First-principles data

We ran MACE-MPA-0 (machine-learned potential) on GeO3Zr [No. 38] and found that its formation energy is -2.43 eV/atom.

We ran GGA-PBE on Ni4Pb6Tb [No. 121] and found that its formation energy is -0.01 eV/atom.

When IrNi3Si4 [Pm] is calculated with DFT-LDA (remark: doubtful: it includes the strain energy of another functional's geometry), the formation energy is -0.60 eV/atom.

When GeTe [No. 62] is calculated with PET-OMAD-S (machine-learned potential) (remark: doubtful: it includes the strain energy of another functional's geometry), the formation energy is -0.05 eV/atom. When GeTe (R3m) is measured, the formation enthalpy is -32.64 kJ/mol (298 K).